Simulation summary

HSE06 hybrid DFT gives a neutral Si vacancy (VSi) in Lu2Si2O7 in P2_1/c (44-atom cell, from the pure elements) a formation energy of 15.8 eV.
PET-OMat-S (machine-learned potential) gives a neutral Mg vacancy (VMg) (site 1 of 3) in Mg3CdZn2Se6 in Cm (36-atom cell, from the pure elements) a formation energy of 4.4 eV.
r2SCAN meta-GGA gives a neutral Al vacancy (VAl) (site 2 of 7) in Al7As6Sb in R3m (42-atom cell, from the pure elements) a formation energy of 3.3 eV.
DFT (PBEsol) predicts that a neutral Se antisite on the Pb site (SePb) (site 2 of 2) in Pb3SSe2 in C2/c (36-atom cell, from the pure elements) has a formation energy of 2.2 eV.
r2SCAN+rVV10 predicts that a neutral Y vacancy in Y2CrMnO6 in P21/c (40-atom cell, from the pure elements) (remark: not the ground state; doubtful: it includes the strain energy of another functional's geometry) has a formation energy of 8.8 eV.
HSE06 hybrid DFT gives a neutral O vacancy (VO) (site 1 of 4) in ZnSnGe2O7 in C2 (33-atom cell, from the pure elements) a formation energy of 3.3 eV.
r2SCAN meta-GGA predicts that a neutral Cd interstitial in MgCdS2 in Pmc21 (32-atom cell, from the pure elements) has a formation energy of 2.7 eV.
r2SCAN+rVV10 gives a neutral Se vacancy (VSe) (site 2 of 6) in In2Ga2Se3Te in Pm (32-atom cell, from the pure elements) a formation energy of 2.6 eV.
DFT-LDA gives a neutral Sn antisite on the In site (SnIn) in Zr2InSn in P4/mmm (32-atom cell, from the pure elements) (remark: doubtful: it includes the strain energy of another functional's geometry) a formation energy of -0.1 eV.
DFT (PBEsol) gives a neutral Zn antisite on the Cu site (ZnCu) in RuCuZn2 in C2/m (36-atom cell, from the pure elements) a formation energy of 0.1 eV.
MACE-MPA-0+D3(BJ) (machine-learned potential) predicts that a neutral Te vacancy (VTe) (site 6 of 10) in MgCdZn8Te10 in P1 (40-atom cell, from the pure elements) has a formation energy of 3.3 eV.
DFT-LDA predicts that a neutral Cu vacancy (VCu) (next to 8 Cu and 2 Zn) in YCu11Zn in P-1 (26-atom cell, from the pure elements) (remark: doubtful: it includes the strain energy of another functional's geometry) has a formation energy of 1.2 eV.
MS-B86bl gives a neutral Hf vacancy in HfZrCS in P-3m1 (32-atom cell, from the pure elements) (remark: doubtful: it includes the strain energy of another functional's geometry) a formation energy of 4.2 eV.
r2SCAN+SOC predicts that a neutral Cu antisite on the Au site (CuAu) in AuCu7 in Fm-3m (32-atom cell, Cu-rich) has a formation energy of 0.1 eV.
r2SCAN+rVV10 gives a neutral Cu antisite on the La site (CuLa) in CaLa2Cu2Al7 in C2/m (36-atom cell, from the pure elements) a formation energy of 2.4 eV.
PET-OMAD-S (machine-learned potential) predicts that a neutral N vacancy (VN) (site 2 of 3) in MgTi4N5 in Immm (50-atom cell, from the pure elements) has a formation energy of 3.1 eV.
DFT (PBEsol) gives a neutral Xe interstitial in MgIn2SnO6 in R3 (40-atom cell, from the pure elements) a formation energy of 9.1 eV.
HSE06 hybrid DFT predicts that a neutral Se-on-W antisite (site 2 of 2) in NbW3S6Se2 in P-6m2 (36-atom cell, from the pure elements) (remark: doubtful: it includes the strain energy of another functional's geometry) has a formation energy of 6.3 eV.
r2SCAN meta-GGA gives a neutral Rh vacancy (VRh) (site 2 of 2) in ScZrRh6 in P4/mmm (32-atom cell, from the pure elements) a formation energy of 2.2 eV.
r2SCAN meta-GGA gives a neutral Ti antisite on the Al site (TiAl) (next to 2 Co and 6 Ni) in TiCoNi4Al4 in P1 (30-atom cell, from the pure elements) a formation energy of 0.4 eV.
DFT (PBEsol) gives a neutral Sb vacancy (VSb) in Na3Mn2SbO6 in C2/m (48-atom cell, from the pure elements) (remark: doubtful: two programs disagree under PBEsol) a formation energy of 0.2 eV.
r2SCAN+D3(BJ) gives a neutral interstitial O atom (O_i) in RbSnBi in P6_3mc (24-atom cell, from the pure elements) a formation energy of -2.6 eV.
rev-vdW-DF2 gives a neutral Zn vacancy (VZn) in BaAg10Zn2 in P-1 (26-atom cell, from the pure elements) (remark: doubtful: it includes the strain energy of another functional's geometry) a formation energy of 0.9 eV.
DFT (PBEsol) gives a neutral native Y interstitial (Y_i) in YPd4P2 in P4_2/mnm (28-atom cell, from the pure elements) (remark: doubtful: the cell, or its vacuum, may be too small for this result) a formation energy of 4.1 eV.